Computed values

* Mg3BN3 (P4/mmm), (001)-plane biaxial strain: +0.8%: optB88-vdW energy relative to the unstrained structure 1.124 meV/atom, ⟨σ∥⟩ (tension positive) 1.985 GPa
* Ba2Ag2SeTeF2 (P4mm), +3% biaxial strain in the (100) plane: r2SCAN+D3(BJ)-ATM energy relative to the unstrained structure 11.61 meV/atom, ⟨σ∥⟩ (tension positive) 2.549 GPa
* Zr2TaNbGe2 (Immm), -3% biaxial strain in the (001) plane: PET-OMat-S (machine-learned potential) energy relative to the unstrained structure 36.82 meV/atom, ⟨σ∥⟩ (tension positive) -11.34 GPa
* Ga3P2Sb (I-4m2), +2.4% biaxial strain in the (001) plane, other dimensions held: r2SCAN energy relative to the unstrained structure 12.75 meV/atom, ⟨σ∥⟩ (tension positive) 3.649 GPa
* Be2ZnHgS4 (P-42m), (001)-plane biaxial strain: -0.5%: PBEsol energy relative to the unstrained structure 0.288 meV/atom, ⟨σ∥⟩ (tension positive) -0.521 GPa
* Pt2Cu5Ni (I4/mmm), -1% biaxial strain in the (100) plane: r2SCAN+SOC energy relative to the unstrained structure 2.465 meV/atom, ⟨σ∥⟩ (tension positive) -3.124 GPa
* θ-Al2O3 (C2/m), -1.5% uniaxial strain along [010], other dimensions held: r2SCAN+rVV10 energy relative to the unstrained structure 2.914 meV/atom, uniaxial stress (tension positive) -6.779 GPa
* AgSn2 (Fm-3m), (111)-plane biaxial strain: +1.6%: PET-OMAD-S (machine-learned potential) energy relative to the unstrained structure -0.597 meV/atom, ⟨σ∥⟩ (tension positive) 0.148 GPa
* BeCd2O3 (Imm2), (001)-plane biaxial strain: -1.6%: MS1 energy relative to the unstrained structure 2.474 meV/atom, ⟨σ∥⟩ (tension positive) -1.893 GPa
* Sr2ZnO3 (Pnma), +2% biaxial strain in the (100) plane, other dimensions held: r2SCAN (remark: doubtful: two programs disagree under PBEsol) energy relative to the unstrained structure 7.380 meV/atom
* VNi6Bi (P4/mmm), (001)-plane biaxial strain: -1%: SevenNet-0 (machine-learned potential) energy relative to the unstrained structure 1.730 meV/atom, ⟨σ∥⟩ (tension positive) -2.303 GPa
* CdInAsS (R3m), ε_[0001] = +1.5%, uniaxial: r2SCAN-L energy relative to the unstrained structure 1.221 meV/atom, uniaxial stress (tension positive) 1.236 GPa